Simulation summary

DFT-r2SCAN predicts that HfHgGa2 (C2/m) has an a-axis lattice constant of 6.014 angstrom, a b-axis lattice constant of 6.013 angstrom, a cell parameter along the c axis of 4.006 angstrom, a mass per unit volume of 11.89 g/cc, an average nearest-neighbor distance of 2.917 angstrom and an average distance d_avg from Hg to the 12 nearest atoms of 2.949 angstrom.

DFT-HSE06 gives the (0 1 0) surface plane of Ta₅Mo (Cmmm, #65) (6.9 Å thick film) (remark: doubtful: it includes the strain energy of another functional's geometry) an E_surf of 2.8 J/m2.

evGW0@r2SCAN gives SrLa₂RuO₆ (R3̄, #148) (remark: doubtful) a calculated widest band gap in the vicinity of the Fermi level of 1.846 eV.

DFT-r2SCAN predicts that Ge substituting for Ga in a sheet of HgGaTeI (1 in 9) (remark: doubtful) has a total spin moment ms of the cell of 0.500 Bohr magnetons and a largest single-site spin moment (m_max) of 0.060 Bohr magnetons.